| compound | theory | charge state with the lowest formation energy at midgap E$_F$ [e] | maximum stable charge state [e] | smallest stable q (signed) [e] |
|---|---|---|---|---|
| Os_W point defect in suspended monolayer 2H-WSe$_2$ | dielectric-dependent range-separated hybrid r2SCAN | 0.00 | 2 | -1 |